Simulation summary

## Si(110), with one H on each top Si atom, recoil ejection of SiH from the surface, kick 25° from the outward normal at a random open azimuth to the group SiH as a whole, which has 3 Si-Si bonds to the surface and whose Si lies 1.22 Å below the highest atom, 1.25 nm² cell at 0 K, one trajectory after a recoil of 11.61 eV
r²SCAN molecular dynamics results
greatest force pulling the SiH back: 3.56 eV/Å
rise of the SiH at the greatest force: 1.38 Å
angle of its flight from the normal (as the SiH comes clear): 49 degrees
kinetic energy of its lateral motion (as the SiH comes clear): 1.13 eV
kinetic energy of its rotation and vibration (as the SiH comes clear): 0.17 eV
kinetic energy of the slab (as the SiH comes clear): 1.80 eV